When Ba₂ThTa₂N₆ (space group I4/mmm, No. 139) is calculated with r2SCAN, the formation enthalpy is -1.56 eV per atom.

We ran r2SCAN on Zn₂V₃AsO₁₂ (space group P1, No. 1) and found that its formation enthalpy is -2.08 eV per atom.

When ordered LaIn₀.₅Al₀.₅O₃ (space group P2₁/c, No. 14) is calculated with HSE06, the formation enthalpy is -2.98 eV per atom.

We ran r2SCAN on BaSr₂AlO₄F (space group I4/mcm, No. 140) and found that its formation enthalpy is -3.36 eV per atom.

We ran r2SCAN on Zn₂₀Ge₂Si₁₈AsN₃₉ (space group P1, No. 1) and found that its formation enthalpy is -0.85 eV per atom.

When CaC2S2O6F6 (space group R-3) is calculated with r²SCAN+rVV10, the formation enthalpy is -1.87 eV per atom.

When Ca₃Mn₂(CN₂)₅ (space group C2/m, No. 12) is calculated with r²SCAN+rVV10, the formation enthalpy is -0.76 eV per atom.

We ran r²SCAN+rVV10 on Ag8Hg3RhSn4Te8Se8 (space group C2) and found that its formation enthalpy is -0.17 eV per atom.

When VO(OH) (space group I4/m) is calculated with r2SCAN, the formation enthalpy is -2.01 eV per atom.

We ran r²SCANh on La₇Cu₈RhO₁₆ (space group P2/m, No. 10) and found that its formation enthalpy is -2.29 eV per atom.

We ran HSEsol on Na5AgGe2Se7 (space group C2/c) and found that its formation enthalpy is -0.84 eV per atom.

We ran r2SCAN on W₄Ni₆Pd₅ (space group Immm, No. 71) and found that its formation enthalpy is -0.02 eV per atom.

We ran r2SCAN on BaPd7ClF15 (space group R3) and found that its formation enthalpy is -1.66 eV per atom.

When LuCdAsSe (space group Pnma) is calculated with r²SCAN+rVV10, the formation enthalpy is -1.17 eV per atom.

We ran r2SCAN on SrPtAl4 (space group Pmma) and found that its formation enthalpy is -0.62 eV per atom.

We ran r²SCAN+rVV10 on Al₂TeSe₂ (space group Cc, No. 9) and found that its formation enthalpy is -0.81 eV per atom.